Calculated properties

r²SCAN+rVV10 predicts that an As atom (bonded to 3 H) of gaseous arsine (AsH3) (gas phase, single molecule) has a bond length As-H of 1.52 Å.
r²SCAN+rVV10 predicts that an As atom (bonded to 3 H, and to Ti of the surface) of intact adsorbed AsH3 on bare TiN(100) (coverage 0.86 per nm²) has a bond length As-H of 1.51 Å, a bond length As-Ti (to the surface) of 2.76 Å and a height above the adsorbate-free surface's top heavy atom of 2.7 Å.